Crystal & Symmetry & System & Functional & Remark & Result \\
\hline
V₂AlC & No. 194 & - & PBEsol on r²SCAN geometries & - & ΔE_f (against diamond) -0.6 eV/atom \\
Chevrel phase InMo₆Se₈ & - & r2SCAN structure & LAK & - & ballistic-limit conductance per cross-sectional area, current crossing the (0001) plane 0.182 ×10¹⁵ S/m²; ballistic-limit conductance per cross-sectional area, current crossing the (101̄0) plane 0.172 ×10¹⁵ S/m²; ballistic-limit conductance per cross-sectional area, current crossing the (112̄0) plane 0.172 ×10¹⁵ S/m²; ballistic-limit conductance per cross-sectional area, current crossing the (101̄1) plane 0.174 ×10¹⁵ S/m² \\
c-Si & - & pair made of a substitutional Zn atom and a substitutional Ge atom (ZnSi–GeSi), charge -2 & r2SCAN meta-GGA & such values missed their lab check; one k-point can split like atoms by about 0.3 eV; the frozen core may make Si's shifts 10 to 20% too large & initial-state Si 2p BE shift vs. the perfect crystal (avg. of 3 atoms, 2.9 Å from defect center) -1.27 eV; initial-state Si 2p BE shift vs. the perfect crystal (avg. of 3 atoms, 3.0 Å from defect center) -0.62 eV; mean Si 2p BE shift vs. defect-free bulk in the initial-state approximation (4 atoms 4.0 Å from the defect centre, lower-valued of 2 groups at this distance) -0.64 eV; initial-state ΔE_B(Si 2p) w.r.t. perfect crystal (avg. of 3 atoms at r = 4.0 Å from defect center, higher-valued of 2 site types at this r) -0.51 eV; initial-state Si 2p BE shift vs. the perfect crystal (avg. of 3 atoms, 4.8 Å from defect center) -0.63 eV \\
methyl-terminated amorphous SiO₂ with residual OH (2.8 Si-CH₃ and 1.4 OH per nm²), a model of SiOCH & - & reaction O-H* + SiMe2(C2H4CF3)(NMe2) → O-SiMe2(C2H4CF3)* + HNMe2 (SiMe2(C2H4CF3)(NMe2) = (dimethylamino)dimethyl(3,3,3-trifluoropropyl)silane), 1.45 nm² cell & optB88-vdW//r²SCAN+rVV10 & not checked against measurements; one patch of a glass that a learned potential made; the slab may have a lower form & ΔE_r for forming the adsorbed products from the non-interacting reactants -1.84 eV; overall reaction energy, separated reactants to separated products -1.38 eV; desorption energy of the gaseous by-product 0.46 eV \\
a (110) superlattice of perovskite SrTiO3 and LaAlO3 & - & 2 and 2 cation planes in turn, stress-free, space group P2/m, pseudocubic axes a ≤ b & DFT-LDA & the same calculation in PBEsol on the r2SCAN+rVV10 structure missed its lab check & electronic dielectric constant along a 5.34; ε_∞ (E ∥ b) 5.42; high-frequency relative permittivity parallel to the c axis 5.41 \\
non-polar orthorhombic (Pbcn) HfO2 with Ca on 3.12% of the cation sites, compensating vacancies on 1.56% of the O sites and uncompensated vacancies on 1.56% of the O sites & - & stress-free, one quasi-random Hf31CaO62 cell & HSE06 on r²SCAN+rVV10 geometries & not checked against measurements & highest occupied state relative to that of the ferroelectric Pca2_1 phase (anion alignment) -0.20 eV; conduction band edge relative to that of the polar Pca21 phase, with levels aligned at the anions -0.37 eV \\
InGaZnO₄ (amorphous, low density, 4.75 g/cm³) & - & H atom (neighbours Ga at 1.60 Å (which has 3 O), In at 2.23 Å (4 O); nearest O at 2.79 and 2.89 Å) at an O vacancy holding one H (charge -1; as H on metal; the missing O was bonded to 2 In and 1 Ga; nearest metals Ga at 1.8 Å, In at 2.2 Å, Zn at 2.7 Å, Ga at 3.0 Å and In at 3.2 Å) & LAK on r²SCAN geometries & such values missed their lab check, which had only other elements; a learned potential made the glass; it may ionize in a larger cell; metals trap two of the electrons, and in HSE06 such forms are almost never as stable as charge +1 & nuclear quadrupole coupling constant C_Q of ²H 0.079 MHz; EFG asymmetry parameter η 0.10 \\
surface reaction CH₃OH* → CH₂OH* + H* on the Al-terminated γ-TiAl(110) surface & - & - & RPBE//rev-vdW-DF2 & - & activation energy (E_a) relative to the adsorbed reactant state 1.81 eV; transition-state energy referenced to the vapor-phase reactant 1.51 eV \\